Computed values

At the r2SCAN molecular dynamics level, the recoil ejection of HF from the surface of β-Si₃N₄(0001) with surface densities of 6.0 nm⁻² NH₂ and 6.0 nm⁻² NH, further modified by 1.3 nm⁻² of added HF (non-covalently held HF, kicked as one body along the outward normal with 1.511 eV, F depth 0.94 Å from the topmost atom, 1.50 nm² cell, 0 K, one trajectory) (remark: may be off, as the trajectory didn't conserve energy well) shows a Δz(HF, t = 139.16 fs) of 3.52 Å and a Δz(HF, t = 165.68 fs) of 4.00 Å.